At the r²SCAN+rVV10 level, an unsupported 8-cation-layer HfO2 (011) slab cleaved from the monoclinic P21/c phase (37 Å² surface cell, 3 O swapped for NH on each of the top and bottom faces) (remark: not checked against measurements) shows an effective coordination number in cation layer 1 (counted from the surface, mean of both faces) of 5.3, an effective coordination number in cation layer 2 (counted from the surface, mean of both faces) of 6.4, an effective coordination number in cation layer 3 (counted from the surface, mean of both faces) of 6.7 and an effective coordination number in cation layer 4 (counted from the surface, mean of both faces) of 6.7. At the r²SCAN+rVV10 level, a free-standing (100) film of 8 cation layers cut from tetragonal (P42/nmc) Hf0.5Zr0.5O2 (indexed on a 3.6 × 3.6 × 5.2 Å cell, Hf and Zr in alternate planes, with 1 × (O replaced by NH) on each face per 37 Å² cell) (remark: not checked against measurements; the film left that phase as it relaxed, and what it became depends on the search) shows an effective coordination number in cation layer 1 (counted from the surface, mean of both faces) of 5.6, an effective coordination number in cation layer 2 (counted from the surface, mean of both faces) of 6.4, an effective coordination number in cation layer 3 (counted from the surface, mean of both faces) of 6.3 and an effective coordination number in cation layer 4 (counted from the surface, mean of both faces) of 6.4. According to r²SCAN+rVV10, a free-standing (211) film of 5 cation layers cut from antipolar orthorhombic (Pbca) ZrO2 (indexed on a 10.1 × 5.3 × 5.1 Å cell, at -1.5% biaxial strain, bare) (remark: not checked against measurements) has an effective coordination number in cation layer 1 (counted from the surface, mean of both faces) of 5.7, an effective coordination number in cation layer 2 (counted from the surface, mean of both faces) of 6.8 and an effective coordination number in cation layer 3 (counted from the surface, mean of both faces) of 6.8.